AsSb3STe2Se3 (space group Cm), Ti substituting for Sb (next to 2 S, 2 Se and 1 Te), 1 in 9
functional: MACE-MPA-0+D3(BJ) (machine-learned potential)
ΔE_sub: -1.72 eV

ZnGeO3 ilmenite(11-20), 7.5 Å film
functional: DFT (LDA)
ionisation energy: 7.53 eV

ordered In0.5Ga0.5Sb, (11-20)-oriented film, about 9 Å thick, with As for the outermost Sb
functional: DFT-PBE
electron affinity: 3.82 eV

ZnAl6 (space group R-3m)
functional: DFT (LDA)
density of states N(E) averaged over approximately E_F ± 0.4 eV: 0.354 states/eV per atom

InAlSb2 (space group Cm)
functional: revPBE
calculated widest band gap in the vicinity of the Fermi level: 0.620 eV
calculated ε(lowest unoccupied) − ε(highest occupied): 0.620 eV

alpha-Ta2C(10-10) (space group P-3m1), 13.4 Å film
functional: DFT (LDA)
remark: doubtful: it includes the strain energy of another functional's geometry
γ_surf: 4.04 J m⁻²

ordered GeS0.5Se0.5 (space group Pmc2_1), 2D slab, 2 layers
functional: DFT (LDA)
remark: doubtful
electron affinity: 3.74 eV

TiAlO3 (space group R-3)
functional: DFT-PBE
density of states N(E) averaged over approximately E_F ± 0.2 eV: 0.404 states/eV per atom
spin polarisation in the vicinity of the Fermi level: 99.70 %
highest spin moment of any atom: 0.651 Bohr magnetons